First-principles data

At the r2SCAN+rVV10 level, a surface Hf atom (bonded to 6 O, and to O of the adsorbate; 1.9 Å below the adsorbate-free surface's top heavy atom) beside intact adsorbed N2O on OH-terminated m-HfO2(-111) (terminal OH: 2.3 nm⁻², bridging OH: 2.3 nm⁻²) (coverage 0.76 × 10¹⁴ cm⁻²) shows a distance from Hf to its nearest bonded O neighbour of 2.00 Å, a max. Hf-O bond distance of 2.24 Å and a surface–adsorbate Hf–O bond length of 2.50 Å.